DFT results

ordered TaW₂.₅Mo₂.₅ (C2/m)
functional: r²SCAN
distance between the nearest tungsten and molybdenum atoms: 2.70 Å
Mo–Mo nearest-neighbor distance: 2.75 Å
distance between the nearest tantalum and tungsten atoms: 2.76 Å